First-principles data

1. HfNb5CrN7 [I4mm, No. 107]: r²SCAN DOS near E_F (about ±0.4 eV) 0.382 states/eV per atom, spin polarisation of the electronic states near the Fermi level 9.92 %, highest spin moment of any atom 2.962 μB
2. 4Hc-TaSe2 [P6_3mc, No. 186], biaxially strained by +1% in the (0001) plane: HLE17 DOS near E_F (about ±0.4 eV) 0.723 states/eV per atom
3. RuBC [P2_1/m, No. 11]: GGA-PBEsol DOS near E_F (about ±0.4 eV) 0.411 states/eV per atom
4. VNiSi [Pnma], -3% biaxial strain in the (010) plane: GGA-PBEsol DOS near E_F (about ±0.4 eV) 0.835 states/eV per atom, energy difference ΔE with respect to the unstrained lattice 16.30 meV atom⁻¹, mean in-plane normal stress in the tension-positive convention -7.941 GPa
5. Co6TiSi4 [P-6m2, No. 187], pressure: 4 GPa: r²SCAN DOS near E_F (about ±0.4 eV) 0.670 states/eV per atom
6. Si2CGe [Cmm2, No. 35], under uniaxial strain of +1% in the [001] direction: AM05 DOS near E_F (about ±0.4 eV) 0.065 states/eV per atom
7. VMnFeGa [P4_222, No. 93]: GGA-PBEsol DOS near E_F (about ±0.4 eV) 0.662 states/eV per atom, spin polarisation of the electronic states near the Fermi level -51.81 %, G_VRH 119.1 GPa, aggregate Young's modulus Y (VRH) 305.4 GPa, highest zone-center phonon frequency of the computed cell 320.9 cm-1, highest spin moment of any atom 1.213 μB
8. Mn2ZrCSi [Cmcm, No. 63], antiferromagnetic order between adjacent (100) planes: r²SCAN DOS near E_F (about ±0.4 eV) 0.652 states/eV per atom, highest spin moment of any atom 2.067 μB, ΔE vs. FM start 86.81 meV per Mn atom
9. Mg2Hg2S3Se [C2/m, No. 12]: r²SCAN DOS near E_F (about ±0.4 eV) 0.153 states/eV per atom
10. Y4GeBiSe2 [Imma]: GGA-PBEsol DOS near E_F (about ±0.4 eV) 0.288 states/eV per atom
11. Y6CP2S3 [C2/m, No. 12]: OFR2 DOS near E_F (about ±0.4 eV) 0.260 states/eV per atom
12. W3VS2Se4Te2 [P3m1, No. 156]: HLE17 DOS near E_F (about ±0.4 eV) 0.205 states/eV per atom, spin polarisation of the electronic states near the Fermi level 25.54 %, highest spin moment of any atom 1.667 μB
13. Mn4Fe7RhSi4 [P-43m, No. 215]: GGA-PBEsol DOS near E_F (about ±0.4 eV) 0.805 states/eV per atom, spin polarisation of the electronic states near the Fermi level 83.09 %, highest spin moment of any atom 2.484 μB
14. TiCr2TaC2 [P6_3/mmc, No. 194]: HSE (remark: doubtful: the cells may be in different spin or electronic states, so their differences needn't come from the stated change) DOS near E_F (about ±0.4 eV) 0.552 states/eV per atom
15. TaMo2Si3C6 [P3m1, No. 156]: SCAN DOS near E_F (about ±0.4 eV) 0.393 states/eV per atom
16. MgHfPtZn [P-42m, No. 111]: r²SCAN DOS near E_F (about ±0.4 eV) 0.361 states/eV per atom
17. ZrTiIr4Cu2 [P4/mmm], -2% biaxial strain in the (100) plane: r²SCAN DOS near E_F (about ±0.4 eV) 0.714 states/eV per atom, energy difference ΔE with respect to the unstrained lattice 13.25 meV atom⁻¹, mean in-plane normal stress in the tension-positive convention -7.419 GPa
18. W2RuPt9 [P4/mmm, No. 123]: r2SCAN-L DOS near E_F (about ±0.4 eV) 1.212 states/eV per atom
19. Ta2NbTe4 [Pm]: LDA DOS near E_F (about ±0.4 eV) 0.459 states/eV per atom
20. Ta2RhAuCo2Cd2 [P-4m2, No. 115], biaxially strained by +3% in the (110) plane: BEEF-vdW DOS near E_F (about ±0.4 eV) 0.641 states/eV per atom, spin polarisation of the electronic states near the Fermi level 0.33 %, highest spin moment of any atom 1.102 μB
21. BaIrAlO6 [P312, No. 149]: r²SCAN DOS near E_F (about ±0.4 eV) 0.566 states/eV per atom
22. MnFe8Pt3 [P2/m, No. 10]: GGA-PBEsol (remark: not the ground state) DOS near E_F (about ±0.4 eV) 1.271 states/eV per atom, spin polarisation of the electronic states near the Fermi level -15.74 %, highest spin moment of any atom 2.753 μB, ν_H 0.356, speed of sound (longitudinal, polycrystalline) 4.296 km/s, polycrystalline shear wave velocity 2.030 km/s
23. YNiSe3 [Pnma, No. 62]: r²SCAN DOS near E_F (about ±0.4 eV) 0.354 states/eV per atom
24. PbPr2Sc2O7 [I4/mmm, No. 139]: GGA-PBEsol DOS near E_F (about ±0.4 eV) 0.980 states/eV per atom, spin polarisation of the electronic states near the Fermi level 97.48 %, highest spin moment of any atom 1.872 μB
25. CrSb3Se6S2 [C2/m, No. 12]: mBEEF DOS near E_F (about ±0.4 eV) 0.292 states/eV per atom, spin polarisation of the electronic states near the Fermi level -4.72 %, highest spin moment of any atom 2.913 μB
26. InGaAl10N10As2 [P1, No. 1], under uniaxial strain of +1% in the [100] direction: GGA-PBEsol DOS near E_F (about ±0.4 eV) 0.066 states/eV per atom, energy difference ΔE with respect to the unstrained lattice 0.492 meV atom⁻¹, axial stress under uniaxial loading (tensile positive) 1.431 GPa
27. MnFe2Al4 [R-3m, No. 166], pressure: 5 GPa: LDA (remark: doubtful) DOS near E_F (about ±0.4 eV) 0.498 states/eV per atom, highest spin moment of any atom 2.574 μB
28. ordered Sr1.5Ca1.5Ge5 [C2, No. 5]: GGA-PBEsol DOS near E_F (about ±0.4 eV) 0.356 states/eV per atom
29. Mg5Ni6Al [Immm]: AM05 DOS near E_F (about ±0.4 eV) 0.515 states/eV per atom
30. Mo2Ta2S3Te5 [P3m1, No. 156], with the lattice vectors of Mo2V2S3Te5: rVV10 DOS near E_F (about ±0.4 eV) 0.484 states/eV per atom, spin polarisation of the electronic states near the Fermi level -3.88 %, highest spin moment of any atom 0.246 μB
31. Ti3O [R32, No. 155], pressure: 8 GPa: r²SCAN DOS near E_F (about ±0.4 eV) 0.640 states/eV per atom
32. CaLa3Pd2Si2 [P1, No. 1]: HSE DOS near E_F (about ±0.4 eV) 0.510 states/eV per atom